[DFT-r2SCAN] wurtzite Al0.75Sc0.25N containing 8.33 at.% boron relative to total cations, (0001) epitaxial film, biaxial strain of +2%, alloy modelled by one Al32Sc12B4N48 SQS, spatially uniform P reversal passing through hexagonal BN-like layers (remark: not checked against measurements): ΔE_sw (switching barrier) = 152.3 meV per formula unit, relative energy of the reversed state (initial state = 0, dopants not redistributed) = 9.9 meV per formula unit
[DFT-PBEsol] wurtzite AlN with In on 8.33% of the cation sites, with the dopants filling adjacent basal planes in turn, stress-free, Al44In4N48 cell, lowest unconstrained path found for polarization reversal in 48 formula units (remark: not checked against measurements): ΔE_sw (switching barrier) = 93.5 meV per formula unit
[DFT (LDA)] wurtzite GaN containing 8.33 at.% scandium relative to total cations, (0001) epitaxial film, biaxial strain of +2%, alloy modelled by one Ga44Sc4N48 SQS, spatially uniform P reversal passing through hexagonal BN-like layers (remark: not checked against measurements): ΔE_sw (switching barrier) = 408.8 meV per formula unit, relative energy of the reversed state (initial state = 0, dopants not redistributed) = 0.0 meV per formula unit
[r2SCAN+rVV10] o-ZrO2 (Pca2₁, polar), coherent (nucleation-free) switching via the tetragonal phase, (001) film, +1% biaxial strain (remark: not checked against measurements): ΔE_sw (switching barrier) = 42.6 meV per formula unit, spontaneous polarisation along c, taken as half the switched charge = 49.9 μC/cm²
[DFT-r2SCAN] HfO2 (Pca2₁) doped with Ti at 6.25% of the cation sublattice, ε = +2% (biaxial), (111) film, Hf30Ti2O64 SQS supercell, uniform P reversal, spacer and polar layers trading places (remark: not checked against measurements): ΔE_sw (switching barrier) = 21.6 meV per formula unit, relative energy of the reversed state (initial state = 0, dopants not redistributed) = 0.0 meV per formula unit, spontaneous polarisation along c, taken as half the switched charge = 41.8 μC/cm²
[DFT-PBEsol] wurtzite GaN with Y on 8.33% of the cation sites, (0001) film at -1% biaxial strain, one quasi-random Ga44Y4N48 cell, lowest unconstrained path found for polarization reversal in 48 formula units (remark: not checked against measurements): ΔE_sw (switching barrier) = 98.3 meV per formula unit
[HSE06 on r2SCAN+rVV10 geometries] Pca2₁ Hf0.5Zr0.5O2 with 3.12% Ca on cation sites, compensated by vacancies on 1.56% of O sites, (111) thin film, 0% epitaxial strain, one Zr16Hf15CaO63 SQS supercell, lowest unconstrained path found for ferroelectric switching of 32 f.u. (remark: not checked against measurements): ΔE_sw (switching barrier) = 43.0 meV per formula unit
[r2SCAN+rVV10] Pca2₁ HfO2 with 6.25% Mn on cation sites, compensated by vacancies on 3.12% of O sites, mechanically free, single SQS configuration Hf30Mn2O62, uniform polarization flip, spacer layers turn polar and polar layers turn into spacers (remark: not checked against measurements): ΔE_sw (switching barrier) = 74.0 meV per formula unit, relative energy of the reversed state (initial state = 0, dopants not redistributed) = 38.0 meV per formula unit, spontaneous polarisation along c, taken as half the switched charge = 49.0 μC/cm²
[r2SCAN+rVV10] Pca2₁ ZrO2 with 3.12% Sr on cation sites, compensated by vacancies on 1.56% of O sites, Zr31SrO63 SQS (one configuration), (111) film strained biaxially by -3%, collective polarization reversal, anions crossing the cation planes, Pbcm-mediated (remark: not checked against measurements): ΔE_sw (switching barrier) = 101.6 meV per formula unit, relative energy of the reversed state (initial state = 0, dopants not redistributed) = -2.8 meV per formula unit, spontaneous polarisation along c, taken as half the switched charge = 61.3 μC/cm², P_s along the film normal = 37.0 μC/cm²
[HSE06 on r2SCAN+rVV10 geometries] polar orthorhombic (Pca21) Hf0.5Zr0.5O2 with Te on 3.12% of the cation sites, stress-free, one quasi-random Zr16Hf15TeO64 cell, uniform polarization reversal with oxygen crossing the cation planes, through Pbcm (remark: not checked against measurements): ΔE_sw (switching barrier) = 184.0 meV per formula unit
[DFT-PBEsol] polar orthorhombic (Pca21) HfO2 with Y on 6.25% of the cation sites and compensating vacancies on 1.56% of the O sites, with the dopants filling adjacent cation planes in turn, normal to the polar phase's b axis, stress-free, Hf30Y2O63 cell, uniform polarization reversal through the tetragonal structure (remark: not checked against measurements): ΔE_sw (switching barrier) = 58.2 meV per formula unit, relative energy of the reversed state (initial state = 0, dopants not redistributed) = 6.3 meV per formula unit
[r2SCAN+rVV10] o-HfO2 (Pca2₁, polar), (111) layer, +1% biaxial strain, lowest polarization-inversion path found with no constraint on the path, 32 formula units (remark: not checked against measurements): ΔE_sw (switching barrier) = 60.7 meV per formula unit
[HSE06 on r2SCAN+rVV10 geometries] wurtzite Al0.67Sc0.33N containing 16.7 at.% gallium relative to total cations, (0001) epitaxial film, biaxial strain of -1%, alloy modelled by one Al24Sc16Ga8N48 SQS, spatially uniform P reversal passing through hexagonal BN-like layers (remark: not checked against measurements): ΔE_sw (switching barrier) = 335.2 meV per formula unit
[HSE06 on r2SCAN+rVV10 geometries] Pca2₁ HfO2 with 3.12% Mg on cation sites, compensated by vacancies on 1.56% of O sites, Hf31MgO63 SQS (one configuration), (001) film strained biaxially by +1%, collective polarization reversal, anions crossing the cation planes, Pbcm-mediated (remark: not checked against measurements): ΔE_sw (switching barrier) = 192.8 meV per formula unit
[DFT-PBEsol] wurtzite Al0.75Sc0.25N with Ga on 16.7% of the cation sites, (0001) film at -2% biaxial strain, one quasi-random Al28Sc12Ga8N48 cell, uniform polarization reversal through the layered hexagonal structure (remark: not checked against measurements): ΔE_sw (switching barrier) = 443.4 meV per formula unit, relative energy of the reversed state (initial state = 0, dopants not redistributed) = 3.9 meV per formula unit
[DFT-r2SCAN] wurtzite Al0.67Sc0.33N with Mg on 4.17% of the cation sites and O on 4.17% of the anion sites, stress-free, one quasi-random Al30Sc16Mg2N46O2 cell, uniform polarization reversal through the layered hexagonal structure (remark: not checked against measurements): ΔE_sw (switching barrier) = 78.6 meV per formula unit, relative energy of the reversed state (initial state = 0, dopants not redistributed) = 5.8 meV per formula unit